Calculated properties

When Ga on C's site in 3C-SiC [F-43m] (charge -1, no free-carrier scattering) is calculated with HSE06 (partly with r²SCAN force constants) + T-matrix and Boltzmann transport (remark: the same calculation in r2SCAN missed its lab check on dopants that give free carriers; the defect's scattering is probably a little low; may not be converged in the phonon mesh; rough, as it's largely extrapolated to long waves), the lattice thermal conductivity at 300 K (1e21 defects/cm³) is 82.4 W/(m K).

We ran r²SCAN + T-matrix and Boltzmann transport on a La-for-Al substitution (LaAl) in corundum (aluminum(III) oxide) (neutral, La relaxed off the site, 1e20 defects/cm³) (remark: this method missed its lab check; may not be converged in the phonon mesh) and found that its lattice thermal conductivity at 300 K (perpendicular to c) is 25.9 W/(m K) and its lattice thermal conductivity at 300 K (along c) is 26.9 W/(m K).

When a Mg-for-Al substitution (MgAl) in wurtzite aluminium nitride [No. 186] (charge -1, no free-carrier scattering, 1e20 defects/cm³, averaged over directions) is calculated with HSE06 (partly with r²SCAN force constants) + T-matrix and Boltzmann transport (remark: the same calculation in r2SCAN missed its lab check on dopants that give free carriers; the defect's scattering is probably a little low), the lattice thermal conductivity at 300 K (with only the defect's force-constant change) is 265 W/(m K).

When a Fe interstitial (Fe_i) in carbon (C) [No. 227] (charge -1, 1 unpaired electron, no free-carrier scattering) is calculated with r²SCAN + T-matrix and Boltzmann transport (remark: this method missed its lab check on dopants that give free carriers; leaves out scattering by the defect's spin or reorientation; rough, as its spin state depends on the k-points), the lattice thermal conductivity at 300 K (1e17 defects/cm³) is 2300 W/(m K), the lattice thermal conductivity at 300 K (1e18 defects/cm³) is 2030 W/(m K), the lattice thermal conductivity at 300 K (1e19 defects/cm³) is 1050 W/(m K) and the lattice thermal conductivity at 300 K (1e20 defects/cm³) is 258 W/(m K).